{"compound": "V_O in a-InGaZnO4 (cooling rate 3 K/ps)", "system": "168-atom sample no. 4", "method": "DFT (r2SCAN)", "remark": "a learned potential made the glass; not checked against measurements; the RPA puts such levels lower in energy", "energy separation E_C − E_T for the +2/0 transition between the lowest-energy sites of the two charge states [eV]": -0.68}